DFT results

- interstitially incorporated Li in amorphous GeS2, net charge +1, mean of per-cell minimum-energy sites: DFT (r2SCAN) (remark: this method missed its lab check; a learned potential made the glass; the guest binds to a flaw of the glass in some cells) nearest-neighbor distance of Li 2.49 angstrom
- GaP [F-43m], interstitial Li at the P core of the 90° Shockley partial, Burgers vector 1/6⟨112⟩, line along ⟨110⟩, glide plane (111), core structure: glide set, with the double-period reconstruction, one defect per 15.4 Å of line: DFT (r2SCAN) d_NN(Li) at the dislocation core, q = -1 2.32 angstrom, Löwdin charge on Li at the dislocation core in charge state -1 0.74 e, core-centre distance of the minimum-energy site, charge -1 1.8 angstrom, excess Voronoi cell volume in the defect-free core at its preferred segregation site (charge state -1) 3.5 %